{"compound": "gaseous TeMe(SH)⁺", "system": "doublet, cation of: methyl(sulfanyl)tellurium", "method": "ωB97X-D3(BJ)", "Te–C separation [Å]": 2.107, "Te–S separation [Å]": 2.304, "C–Te–S angle [°]": 94}
{"compound": "hexagonal gallium(III) nitride", "system": "Na(Ga), charge 0, spin 1, about Cs symmetry, nucleus: N with 3 Ga at 1.87 to 1.88 Å and 1 Na at 2.18 Å, 3.64 Å from the atom with the most spin", "method": "DD-PBE0 on HSE06 geometries", "¹⁴N isotropic hyperfine coupling constant [MHz]": 1.94, "b(¹⁴N) in A∥ = a + 2b [MHz]": 1.94, "¹⁴N nuclear quadrupole coupling constant [MHz]": -1.92, "site spin magnetisation (Voronoi-cell integration) [electrons]": 0.079}
{"compound": "OsAl", "space_group": "Pm-3m", "system": "Os on Al's site paired with one Al vacancy", "method": "PBEsol + transition-state theory with r2SCAN vibrations", "remark": "the same calculation in r2SCAN missed its lab check on diffusion in compounds; its lowest form is Os vacancy plus 2 × Os on Al's site; a lower path may exist", "log10 Dd (Dd in cm²/s, diffusivity of the defect itself, T = 300 °C)": -30.2}
{"compound": "otherwise clean, siloxane-terminated (0001) surface of α-quartz SiO2 at an adsorbed HCl coverage of 4.9 nm⁻²", "system": "lateral cell area of 1.44 nm²", "method": "r2SCAN+rVV10", "remark": "a rebuilt layer, which a real surface needn't reach", "average Bader charge on added Cl atoms coordinated to 1 Si [e]": -0.78, "⟨d(Cl–Si)⟩ for added Cl bonded to 1 Si [Å]": 2.062}
{"compound": "clean (001) surface of silicon with 2×1 periodicity", "system": "reaction H2O(g) → OH* + H* (dissociative adsorption) at neighbouring atoms of two dimers in one row (bare Si and bare Si), 2.36 nm² slab cell", "method": "transition-state theory on HSE06-D3(BJ)//r2SCAN+rVV10", "remark": "r2SCAN+rVV10 missed its lab check on barriers; the path was followed in a higher electronic state", "log rate (base 10, s⁻¹ per free site) with the gas at 1 Torr as the initial state, at 600 °C": 4.8, "log rate (base 10, s⁻¹ per free site) with the gas at 1 Torr as the initial state, at 800 °C": 4.4, "log rate (base 10, s⁻¹ per free site) with the gas at 1 Torr as the initial state, at 1000 °C": 4.1, "log₁₀ of the first-order rate constant for reaction from the adsorbed state, in s⁻¹, at 400 °C": 10.2, "log₁₀ of the first-order rate constant for reaction from the adsorbed state, in s⁻¹, at 600 °C": 10.7, "log₁₀ of the first-order rate constant for reaction from the adsorbed state, in s⁻¹, at 800 °C": 11.0}
{"compound": "amorphous InZnO_x (In/Zn = 1/2)", "system": "Zn atom (with a share of the trapped electrons; neighbours O at 1.93, 1.98 and 2.01 Å; nearest metal In at 2.77 Å; 2.1 Å from the defect) at an O vacancy (charge 0; the missing O was bonded to 3 In and 1 Zn; nearest metals In at 1.2 Å, Zn at 2.1 Å, In at 2.3 Å, In at 3.1 Å and In at 3.2 Å)", "method": "DFT-r2SCAN", "remark": "such values missed their lab check; a learned potential made the glass; the structure isn't a minimum in HSE06", "zinc-67 quadrupolar coupling C_Q [MHz]": 18.4, "EFG asymmetry parameter η": 0.19}
{"compound": "gas-phase insertion Si(CH3)3(N(CH3)2) + SiCl2 → CH3N(CH3)Si(CH3)2SiCl2CH3", "method": "r2SCAN-D4//ωB97X-D3(BJ)", "ΔH_rxn at 298 K [kJ/mol]": -169.6}
{"compound": "the gas-phase dissociative ionization e⁻ + iBu → Me2C=CH2 + H⁺ + 2 e⁻", "system": "parent molecule: isobutyl radical", "method": "CCSD(T)//ωB97X-D3(BJ)", "remark": "not checked against measurements", "0 K thermochemical limit for the reaction [eV]": 14.86}
{"compound": "a regular Ga-O bond near the interface of amorphous Al2O3 on amorphous InGa3Zn2O8", "system": "0.9 Å into the amorphous InGa3Zn2O8 from interface 2, total charge 0, reaction: Ga-O + H2O → Ga-OH + H-O", "method": "RPBE", "remark": "one path at one site in one model; the reactants have a lower arrangement; not checked against measurements", "forward barrier height [eV]": 0.15, "energy of reaction (final minus initial state) [eV]": -0.57}
{"compound": "amorphous InGaZnO4 with a surface OH density of 6.9 nm⁻²", "system": "band of the O-H stretch of weakly hydrogen-bonded OH bonded to Ga (one mode per cell), lateral cell size 1.2 nm²", "method": "r2SCAN+rVV10", "remark": "not checked against measurements; one small patch, and a learned potential made the glass", "infrared intensity I⊥ (per cell, field perpendicular to the surface plane) [km/mol]": 1.0}
{"compound": "reaction Ti(N(CH3)2)2Cl2(g) + 5/2 [AlI3]2(g) + 13/2 H2(g) → Al3Ti(s) + 2 AlCl(g) + 2 CH3NCH2(g) + 15 HI(g)", "method": "RPBE//rev-vdW-DF2", "remark": "this method missed its lab check, putting depositions too far uphill", "ZPE-uncorrected reaction energy (electronic energies only) [eV]": 19.68, "Gibbs free energy of reaction at 200 °C and 1 bar partial pressure of each gas [eV]": 12.41, "Gibbs free energy of reaction at 300 °C and 1 bar partial pressure of each gas [eV]": 11.09, "Gibbs free energy of reaction at 400 °C and 1 bar partial pressure of each gas [eV]": 9.79}
{"compound": "β-silicon nitride", "space_group": "P6_3/m", "system": "As(Si), N↑ − N↓ equivalent to 0 μB at q = -1 and 1 μB at q = -2", "method": "DD-r2SCAN", "remark": "it has rearranged away from the named sites; one charge is never the lowest (negative U); the carrier changes its orbital on the way; such barriers missed their lab check, and real ones can be far lower", "nonradiative electron capture barrier in the Marcus approximation, charge state -1 before capture [eV]": 0.01, "nonradiative hole capture barrier in the Marcus approximation, charge state -2 before capture [eV]": 2.15}